We ran r2SCAN+rVV10 on KCr2O4 in Pmmn (remark: the magnetic order is undecided) and found that its total magnetic moment per atom is 0.7 μ_B/atom.
We ran r2SCAN+rVV10 on AgGaCl6 in P2/c and found that its formation energy is -0.8 eV/atom.
When Th2WN3 in Immm is calculated with r2SCAN meta-GGA, the mean atomic volume is 15 Å³/atom.
When NiPt2Zn in P4/mmm is calculated with r2SCAN meta-GGA, the formation energy is -0.4 eV/atom.
When La2MgRu3 in P6_3/mmc is calculated with r2SCAN meta-GGA, the mean atomic volume is 20 Å³/atom.
We ran r2SCAN meta-GGA on RbLi3BeO3 in P2_1 and found that its total magnetic moment per atom is 0.0 μ_B/atom.
When Sr4AgPSe2 in Cmmm is calculated with r2SCAN meta-GGA, the calculated energy band gap is 1.2 eV.
When CsRaInTe3 in Cmcm is calculated with DFT (PBE), the mass density is 4.80 g/cc and the atomisation energy per atom is 2.97 eV/atom.